Relaxed structures from a DFT study of C2H5 adsorbed on Ru(0001) precovered with 2.9 CH2CHCH2 per nm²

They can include metastable forms and reference structures, such as a clean host or a free molecule. Learned potentials proposed many of the starting structures, and made any amorphous part.

A slab (C11H20Ru64), relaxed in rev-vdW-DF2 with the first 32 atoms held:
95
Lattice="10.8425 0 0 -5.4212 9.3898 0 0 0 22.5" pbc="T T F"
Ru 0 1.565 6
Ru 2.711 1.565 6
Ru 5.421 1.565 6
Ru 8.132 1.565 6
Ru -1.355 3.912 6
Ru 1.355 3.912 6
Ru 4.066 3.912 6
Ru 6.777 3.912 6
Ru -2.711 6.26 6
Ru 0 6.26 6
Ru 2.711 6.26 6
Ru 5.421 6.26 6
Ru -4.066 8.607 6
Ru -1.355 8.607 6
Ru 1.355 8.607 6
Ru 4.066 8.607 6
Ru 1.355 0.783 8.138
Ru 4.066 0.783 8.138
Ru 6.777 0.783 8.138
Ru 9.487 0.783 8.138
Ru 0 3.13 8.138
Ru 2.711 3.13 8.138
Ru 5.421 3.13 8.138
Ru 8.132 3.13 8.138
Ru -1.355 5.477 8.138
Ru 1.355 5.477 8.138
Ru 4.066 5.477 8.138
Ru 6.777 5.477 8.138
Ru -2.711 7.825 8.138
Ru 0 7.825 8.138
Ru 2.711 7.825 8.138
Ru 5.421 7.825 8.138
Ru 1.366 8.613 10.238
Ru 0.013 1.562 10.259
Ru 2.709 1.563 10.273
Ru 5.43 1.564 10.266
Ru 8.143 1.566 10.289
Ru -1.356 3.912 10.288
Ru 1.366 3.906 10.273
Ru 4.068 3.9 10.297
Ru 6.784 3.907 10.255
Ru -2.699 6.258 10.259
Ru 0.019 6.256 10.266
Ru 2.704 6.263 10.26
Ru 5.444 6.252 10.267
Ru -4.056 8.612 10.288
Ru -1.366 8.604 10.252
Ru 4.071 8.608 10.266
Ru 4.1 0.78 12.319
Ru 6.803 0.751 12.315
Ru 9.479 0.785 12.31
Ru 0.009 3.149 12.329
Ru 5.43 3.092 12.336
Ru -1.34 5.52 12.348
Ru 1.345 5.474 12.31
Ru 4.038 5.479 12.302
Ru -2.701 7.766 12.341
Ru 0.045 7.838 12.348
Ru 5.412 7.828 12.322
Ru 1.351 0.769 12.381
Ru 2.734 3.132 12.393
Ru 8.14 3.102 12.404
Ru 6.762 5.449 12.368
Ru 2.792 7.806 12.363
C 3.936 7.303 14.132
C -1.512 7.018 14.207
H 5.075 7.537 14.189
C -0.156 9.154 14.199
C 6.843 3.667 14.321
H 4.321 0.36 14.365
C 1.353 2.377 14.351
H 0.39 2.953 14.396
H 5.911 3.031 14.369
H 3.926 6.193 14.35
H -2.462 7.577 14.446
C 1.236 0.95 14.534
C 6.631 5.094 14.494
C -0.27 7.734 14.46
C 8.073 2.973 14.578
C 2.545 3.159 14.554
H 6.128 0.272 14.663
H -1.566 6.022 14.682
H 0.257 0.598 14.878
H 8.01 1.931 14.905
H 2.388 4.191 14.889
H 5.637 5.343 14.878
H 2.071 0.459 15.048
H 0.517 7.225 15.021
H 3.38 2.658 15.059
H -1.976 3.544 15.072
H 7.415 5.617 15.053
H 3.434 9.096 15.273
C 3.39 8.002 15.388
H 2.342 7.731 15.574
H 3.97 7.728 16.288

A slab (C11H20Ru64), relaxed in rev-vdW-DF2 with the first 32 atoms held:
95
Lattice="10.8425 0 0 -5.4212 9.3898 0 0 0 22.5" pbc="T T F"
Ru 0 1.565 6
Ru 2.711 1.565 6
Ru 5.421 1.565 6
Ru 8.132 1.565 6
Ru -1.355 3.912 6
Ru 1.355 3.912 6
Ru 4.066 3.912 6
Ru 6.777 3.912 6
Ru -2.711 6.26 6
Ru 0 6.26 6
Ru 2.711 6.26 6
Ru 5.421 6.26 6
Ru -4.066 8.607 6
Ru -1.355 8.607 6
Ru 1.355 8.607 6
Ru 4.066 8.607 6
Ru 1.355 0.783 8.138
Ru 4.066 0.783 8.138
Ru 6.777 0.783 8.138
Ru 9.487 0.783 8.138
Ru 0 3.13 8.138
Ru 2.711 3.13 8.138
Ru 5.421 3.13 8.138
Ru 8.132 3.13 8.138
Ru -1.355 5.477 8.138
Ru 1.355 5.477 8.138
Ru 4.066 5.477 8.138
Ru 6.777 5.477 8.138
Ru -2.711 7.825 8.138
Ru 0 7.825 8.138
Ru 2.711 7.825 8.138
Ru 5.421 7.825 8.138
Ru 1.369 8.613 10.246
Ru 0.014 1.561 10.271
Ru 2.714 1.565 10.258
Ru 5.426 1.57 10.274
Ru 8.134 1.565 10.275
Ru -1.346 3.915 10.274
Ru 1.365 3.907 10.273
Ru 4.076 3.912 10.273
Ru 6.779 3.909 10.261
Ru 0.011 6.243 10.251
Ru -2.706 6.258 10.286
Ru 2.703 6.27 10.277
Ru 5.425 6.253 10.258
Ru -4.058 8.608 10.292
Ru -1.37 8.607 10.252
Ru 4.066 8.601 10.269
Ru 4.085 0.773 12.317
Ru 6.809 0.795 12.317
Ru 9.467 0.808 12.309
Ru 2.715 3.142 12.324
Ru 8.152 3.114 12.305
Ru 4.029 5.45 12.302
Ru 1.385 5.485 12.309
Ru -2.701 7.776 12.349
Ru 0.049 7.838 12.337
Ru 5.394 7.843 12.336
Ru 1.366 0.771 12.379
Ru 5.433 3.107 12.397
Ru -0.003 3.158 12.391
Ru -1.356 5.517 12.354
Ru 6.786 5.45 12.372
Ru 2.792 7.835 12.387
C -1.492 7.006 14.222
C -0.149 9.142 14.163
H 4.318 0.337 14.326
C 1.323 2.435 14.345
C 3.846 7.824 14.286
H 5.002 7.774 14.262
H 2.311 2.97 14.39
C 5.471 4.503 14.43
H -2.425 7.603 14.438
C 1.372 1.002 14.529
H 4.5 5.029 14.521
C 6.667 5.299 14.525
C -0.246 7.727 14.456
H 6.127 0.29 14.605
C 5.433 3.082 14.571
C 0.176 3.275 14.552
H -1.585 6.036 14.738
H 9.082 0.579 14.798
H 3.597 6.865 14.773
H 2.31 0.613 14.939
H 4.501 2.642 14.94
H 0.384 4.306 14.86
H 7.535 4.768 14.938
H 6.543 6.305 14.941
H 0.493 0.561 15.009
H 6.337 2.61 14.973
H 0.557 7.242 15.021
H -0.686 2.827 15.059
C 3.507 8.969 15.248
H 2.447 8.921 15.54
H 4.107 8.919 16.176

A slab (C11H20Ru64), relaxed in rev-vdW-DF2 with the first 32 atoms held:
95
Lattice="10.8425 0 0 -5.4212 9.3898 0 0 0 22.5" pbc="T T F"
Ru 0 1.565 6
Ru 2.711 1.565 6
Ru 5.421 1.565 6
Ru 8.132 1.565 6
Ru -1.355 3.912 6
Ru 1.355 3.912 6
Ru 4.066 3.912 6
Ru 6.777 3.912 6
Ru -2.711 6.26 6
Ru 0 6.26 6
Ru 2.711 6.26 6
Ru 5.421 6.26 6
Ru -4.066 8.607 6
Ru -1.355 8.607 6
Ru 1.355 8.607 6
Ru 4.066 8.607 6
Ru 1.355 0.783 8.138
Ru 4.066 0.783 8.138
Ru 6.777 0.783 8.138
Ru 9.487 0.783 8.138
Ru 0 3.13 8.138
Ru 2.711 3.13 8.138
Ru 5.421 3.13 8.138
Ru 8.132 3.13 8.138
Ru -1.355 5.477 8.138
Ru 1.355 5.477 8.138
Ru 4.066 5.477 8.138
Ru 6.777 5.477 8.138
Ru -2.711 7.825 8.138
Ru 0 7.825 8.138
Ru 2.711 7.825 8.138
Ru 5.421 7.825 8.138
Ru -0.004 1.573 10.249
Ru 2.714 6.254 10.248
Ru 2.715 1.564 10.259
Ru 5.435 1.564 10.281
Ru 8.133 1.561 10.273
Ru -1.36 3.917 10.265
Ru 1.364 3.898 10.275
Ru 4.06 3.922 10.277
Ru 6.766 3.913 10.254
Ru -2.71 6.251 10.267
Ru 0.004 6.269 10.278
Ru 5.417 6.259 10.284
Ru -4.072 8.591 10.271
Ru -1.343 8.597 10.259
Ru 1.368 8.608 10.271
Ru 4.071 8.602 10.269
Ru 4.056 0.794 12.292
Ru 9.5 0.775 12.319
Ru 5.399 3.065 12.342
Ru 0.047 3.181 12.337
Ru -1.336 5.466 12.301
Ru 1.339 5.491 12.321
Ru 6.786 5.491 12.337
Ru -2.682 7.822 12.342
Ru 5.421 7.803 12.319
Ru 1.329 0.745 12.361
Ru 6.749 0.821 12.357
Ru 2.648 3.095 12.373
Ru 8.141 3.147 12.364
Ru 4.056 5.473 12.38
Ru -0.086 7.848 12.376
Ru 2.694 7.835 12.38
C 0.155 0.411 14.212
C 6.539 2.335 14.235
C 1.295 2.691 14.237
C 7.886 4.48 14.193
H -2.359 7.663 14.24
H 9.987 0.906 14.336
H 6.934 5.08 14.346
C 2.724 6.307 14.348
C -1.204 7.816 14.267
H 0.266 3.157 14.378
H 1.753 5.744 14.412
C 1.308 1.245 14.468
H 5.596 2.905 14.47
C 7.78 3.066 14.476
C 3.928 5.534 14.537
C 2.63 7.733 14.536
H 6.476 1.356 14.736
H -2.101 4.992 14.66
H 5.588 8.806 14.685
H 4.228 0.58 14.751
H -0.899 6.876 14.763
H 1.98 3.285 14.862
H 3.804 4.518 14.924
H 1.668 8.106 14.889
H 4.762 6.072 15.004
H 3.487 8.206 15.027
H 2.125 0.825 15.057
H 8.564 2.59 15.072
C -0.987 8.989 15.227
H 0.054 9.022 15.58
H -1.632 8.915 16.123

A slab (C11H20Ru64), relaxed in rev-vdW-DF2 with the first 32 atoms held:
95
Lattice="10.8425 0 0 -5.4212 9.3898 0 0 0 22.5" pbc="T T F"
Ru 0 1.565 6
Ru 2.711 1.565 6
Ru 5.421 1.565 6
Ru 8.132 1.565 6
Ru -1.355 3.912 6
Ru 1.355 3.912 6
Ru 4.066 3.912 6
Ru 6.777 3.912 6
Ru -2.711 6.26 6
Ru 0 6.26 6
Ru 2.711 6.26 6
Ru 5.421 6.26 6
Ru -4.066 8.607 6
Ru -1.355 8.607 6
Ru 1.355 8.607 6
Ru 4.066 8.607 6
Ru 1.355 0.783 8.138
Ru 4.066 0.783 8.138
Ru 6.777 0.783 8.138
Ru 9.487 0.783 8.138
Ru 0 3.13 8.138
Ru 2.711 3.13 8.138
Ru 5.421 3.13 8.138
Ru 8.132 3.13 8.138
Ru -1.355 5.477 8.138
Ru 1.355 5.477 8.138
Ru 4.066 5.477 8.138
Ru 6.777 5.477 8.138
Ru -2.711 7.825 8.138
Ru 0 7.825 8.138
Ru 2.711 7.825 8.138
Ru 5.421 7.825 8.138
Ru 2.711 1.565 10.247
Ru 0.015 1.561 10.263
Ru 5.425 1.57 10.262
Ru 8.139 1.566 10.258
Ru -1.341 3.911 10.279
Ru 1.365 3.904 10.27
Ru 4.074 3.906 10.27
Ru 6.774 3.914 10.273
Ru -2.706 6.26 10.262
Ru 0.009 6.258 10.259
Ru 2.711 6.269 10.271
Ru 5.436 6.26 10.255
Ru -4.05 8.597 10.299
Ru -1.348 8.596 10.273
Ru 1.359 8.602 10.26
Ru 4.061 8.602 10.275
Ru 1.342 0.785 12.317
Ru 4.082 0.802 12.296
Ru 6.796 0.785 12.296
Ru 9.471 0.8 12.303
Ru 8.16 3.125 12.296
Ru -1.34 5.473 12.305
Ru 1.374 5.49 12.306
Ru 4.051 5.459 12.289
Ru 5.392 7.842 12.338
Ru -0.002 3.148 12.413
Ru 2.712 3.136 12.367
Ru 5.469 3.115 12.421
Ru 6.805 5.466 12.367
Ru 0.045 7.831 12.389
Ru 2.784 7.831 12.386
Ru -2.683 7.877 12.384
H 5.041 7.677 14.255
C 3.888 7.77 14.27
C 1.096 2.503 14.437
C 2.413 3.109 14.507
C 5.65 4.206 14.51
C 6.726 5.186 14.505
C -1.278 7.373 14.459
C -2.441 8.226 14.507
H 1.045 1.401 14.559
C 5.872 2.799 14.561
C -0.125 3.23 14.595
H -1.443 6.293 14.612
C 0.071 7.851 14.558
H 9.361 0.522 14.74
H 4.642 4.568 14.749
H 6.892 2.464 14.792
H 3.61 6.821 14.766
H -2.23 9.267 14.803
H 2.414 4.126 14.927
H 7.684 4.798 14.883
H 0.82 7.141 14.924
H 5.101 2.157 14.995
H 3.179 2.474 14.965
H -1.005 2.691 14.954
H -0.039 4.25 14.988
H 6.462 6.138 14.98
H -3.333 7.831 14.998
H 0.198 8.867 14.953
C 3.602 8.957 15.195
H 2.525 9.064 15.389
H 4.122 8.858 16.167

A slab (C11H20Ru64), relaxed in rev-vdW-DF2 with the first 32 atoms held:
95
Lattice="10.8425 0 0 -5.4212 9.3898 0 0 0 22.5" pbc="T T F"
Ru 0 1.565 6
Ru 2.711 1.565 6
Ru 5.421 1.565 6
Ru 8.132 1.565 6
Ru -1.355 3.912 6
Ru 1.355 3.912 6
Ru 4.066 3.912 6
Ru 6.777 3.912 6
Ru -2.711 6.26 6
Ru 0 6.26 6
Ru 2.711 6.26 6
Ru 5.421 6.26 6
Ru -4.066 8.607 6
Ru -1.355 8.607 6
Ru 1.355 8.607 6
Ru 4.066 8.607 6
Ru 1.355 0.783 8.138
Ru 4.066 0.783 8.138
Ru 6.777 0.783 8.138
Ru 9.487 0.783 8.138
Ru 0 3.13 8.138
Ru 2.711 3.13 8.138
Ru 5.421 3.13 8.138
Ru 8.132 3.13 8.138
Ru -1.355 5.477 8.138
Ru 1.355 5.477 8.138
Ru 4.066 5.477 8.138
Ru 6.777 5.477 8.138
Ru -2.711 7.825 8.138
Ru 0 7.825 8.138
Ru 2.711 7.825 8.138
Ru 5.421 7.825 8.138
Ru 1.357 8.608 10.241
Ru 4.075 8.604 10.248
Ru 0.011 1.562 10.266
Ru 2.712 1.562 10.254
Ru 5.424 1.564 10.272
Ru 8.137 1.558 10.263
Ru -1.344 3.906 10.286
Ru 1.356 3.917 10.275
Ru 4.076 3.9 10.275
Ru 6.782 3.904 10.253
Ru -2.723 6.251 10.28
Ru 0.007 6.258 10.25
Ru 2.688 6.271 10.263
Ru 5.429 6.254 10.276
Ru -4.068 8.602 10.302
Ru -1.345 8.598 10.27
Ru 4.083 0.792 12.304
Ru 6.769 0.757 12.297
Ru 9.458 0.79 12.299
Ru 2.718 3.1 12.306
Ru 8.132 3.089 12.333
Ru -1.322 5.46 12.295
Ru 4.034 5.453 12.301
Ru -2.677 7.83 12.337
Ru 5.388 7.824 12.333
Ru 1.342 0.763 12.378
Ru -0.012 3.134 12.391
Ru 5.427 3.094 12.386
Ru 1.422 5.488 12.377
Ru 6.793 5.471 12.377
Ru -0.065 7.826 12.362
Ru 2.707 7.876 12.412
C 2.659 5.704 14.218
H -2.326 7.666 14.242
C -1.168 7.694 14.242
C 6.777 3.859 14.324
H 3.736 5.317 14.268
C 3.759 8.011 14.344
C 1.206 2.34 14.398
H 7.751 3.292 14.366
H 4.769 7.533 14.424
C 1.237 0.902 14.531
H 2.189 2.855 14.485
C 6.885 5.285 14.527
C 2.613 7.149 14.478
C 0.028 3.147 14.561
C 5.602 3.059 14.551
H -0.934 6.709 14.697
H 4.288 0.415 14.821
H 3.716 8.983 14.846
H 5.785 2.035 14.885
H 0.165 4.17 14.923
H 2.117 5.062 14.93
H -2.984 5.629 14.892
H 0.334 0.454 14.96
H 2.155 0.485 14.953
H -0.841 2.641 14.998
H 6.046 5.759 15.05
H 1.749 7.529 15.028
H 4.771 3.546 15.073
C -0.816 8.822 15.219
H 0.269 8.893 15.385
H -1.305 8.688 16.202
